Calculated properties

[GGA-PBEsol] N_i in the W(110)-electrode/amorphous SiO₂/W(110)-electrode stack with 1.8 nm⁻² of excess O, 1.3 Å from the electrode's outer plane at interface 1, 8.8×10¹³ per cm² (remark: one site in one model; not checked against measurements): formation energy with the electron reservoir at the electrode Fermi level and N₂ molecules as the atomic reservoir = -1.77 eV
[scalar-relativistic r²SCAN] single gas-phase pair of neutral Ni and Hg atoms, lowest electronic state found: highest occupied molecular orbital energy at a separation of 0.8 Å = -4.75 eV, highest occupied molecular orbital energy at a separation of 0.9 Å = -4.45 eV, highest occupied molecular orbital energy at a separation of 1 Å = -4.67 eV, highest occupied molecular orbital energy at a separation of 1.1 Å = -4.53 eV, highest occupied molecular orbital energy at a separation of 1.2 Å = -4.19 eV, highest occupied molecular orbital energy at a separation of 1.3 Å = -4.22 eV
[PBE0-D3(BJ)//ωB97X-D3(BJ)] the gas-phase dissociative electron attachment e⁻ + GaI2 → GaI⁻ + I (remark: not checked against measurements): minimum energy thermochemically required for the reaction at 0 K = 0.64 eV
[transition-state theory on r²SCAN+rVV10] a single Ru adatom on Mo(110) with Al in a quarter of its top layer (remark: not checked against measurements; the added element's arrangement is assumed): single-path hopping rate in the most favorable direction at 25 °C = 0.00013 s⁻¹, single-path hopping rate in the most favorable direction at 100 °C = 0.23 s⁻¹, single-path hopping rate in the most favorable direction at 250 °C = 1100 s⁻¹, single-path hopping rate in the most favorable direction at 400 °C = 120000 s⁻¹